Co2P2O7(010) surface in P21/c, film thickness 14.5 Å
functional: HSE06
remark: not the ground state
E_vac − E_VBM: 7.8 eV

Mo2SSe2Te in Cm, sheet, 1 layer
functional: r2SCAN+D3(BJ)
remark: doubtful
E_vac − E_VBM: 5.1 eV

SnPo(110) surface in F-43m, film thickness 7.6 Å
functional: HSE12
remark: doubtful: this k-mesh is coarse for a metal
E_vac − E_VBM: 4.7 eV

quartz-type GeO2(10-11) surface, film thickness 13.8 Å
functional: r2SCAN+D3(BJ)
E_vac − E_VBM: 7.9 eV

CdO in I4/m, (100) surface, 9.0 Å film
functional: PBEsol+D3(BJ)
E_vac − E_VBM: 4.9 eV

Cs2HOCl(010) surface in P21/m, film thickness 9.3 Å
functional: HISS
E_vac − E_VBM: 6.3 eV

Sr3SeTe2(010) surface in Immm, film thickness 13.0 Å
functional: HSEsol
E_vac − E_VBM: 4.9 eV

Cs2CaClI3(100) surface in Immm, film thickness 10.7 Å
functional: HISS
E_vac − E_VBM: 6.4 eV

InGeS3 in P-31m, 2D sheet, thickness 1 layer
functional: PBEsol+D3(BJ)
E_vac − E_VBM: 6.3 eV

SrTa2O6, (010) thin film, about 8 Å thick, orientation given in the ordered crystal's axes, with antimony in place of the outermost tantalum
functional: r2SCAN
E_vac − E_VBM: 6.8 eV

Hg2As3Br(110) surface in C2/c, film thickness 12.1 Å
functional: PBEsol
E_vac − E_VBM: 5.6 eV

Ba4SbBr5(110) surface in C2/m, film thickness 9.5 Å
functional: LDA
E_vac − E_VBM: 4.4 eV

SrIrGaO6(11-20) surface in P312, film thickness 5.1 Å
functional: HSE06
remark: doubtful: this k-mesh is coarse for a metal
E_vac − E_VBM: 7.0 eV

BiSeBr in P63mc, 2D sheet, thickness 1 layer
functional: HSE06+D3
remark: doubtful
E_vac − E_VBM: 7.0 eV

Cs2SCl4Br2(100) surface in I4/mmm, film thickness 11.1 Å
functional: HSE06
E_vac − E_VBM: 6.8 eV

MgHgTe2 in P3m1, (11-20) surface, 9.2 Å film
functional: HSE06
E_vac − E_VBM: 5.9 eV

Ga3N2P(100) surface in Imm2, film thickness 10.2 Å
functional: HSE06
E_vac − E_VBM: 6.0 eV

ordered Ba0.5Ca0.5S(11-20) surface in P63/mmc, film thickness 10.4 Å
functional: HISS
E_vac − E_VBM: 4.7 eV

In3Ga3S2Te4 in Cm, 2D sheet, 2-layer-thick film
functional: MS-PBEl
E_vac − E_VBM: 5.3 eV

BeCdSSe(11-20) surface in P3m1, film thickness 5.7 Å
functional: HSE06
E_vac − E_VBM: 6.3 eV

KHSeO3(001) surface in P-1, film thickness 11.7 Å
functional: r2SCAN
E_vac − E_VBM: 5.7 eV

Mg2AgInSe4(010) surface in Cm, film thickness 10.6 Å
functional: HISS
E_vac − E_VBM: 6.3 eV

MgZnO2 in P4/nmm, (100) surface, 9.0 Å film
functional: mBEEF
E_vac − E_VBM: 5.0 eV

thortveitite-type Sc2Ge2O7 in C2/m, (110) surface, 5.1 Å film
functional: r2SCAN+D3(BJ)-ATM
E_vac − E_VBM: 7.5 eV

P in P-3m1, 2D sheet, 2-layer-thick film
functional: HSEsol
E_vac − E_VBM: 6.1 eV

AcHO2(100) surface in P21/m, film thickness 17.3 Å
functional: PBEsol
E_vac − E_VBM: 4.5 eV

BaZnO2(110) surface in Pna21, film thickness 9.6 Å
functional: LDA
E_vac − E_VBM: 3.1 eV

Rb2MgHF3(100) surface in Immm, film thickness 8.1 Å
functional: LDA
E_vac − E_VBM: 4.6 eV

alpha-GaBr2(001) surface, film thickness 10.0 Å
functional: r2SCAN
E_vac − E_VBM: 6.9 eV

KPtO6I(11-20) surface in P312, film thickness 7.8 Å
functional: MS-PBEl
E_vac − E_VBM: 6.2 eV

ordered Hf0.5Zr0.5S2 in C2/c, 2D sheet, 2-layer-thick film
functional: HSE06+D3
E_vac − E_VBM: 7.0 eV

InGaAl2P4(100) surface in I-42m, film thickness 13.9 Å
functional: r2SCAN+rVV10
E_vac − E_VBM: 5.6 eV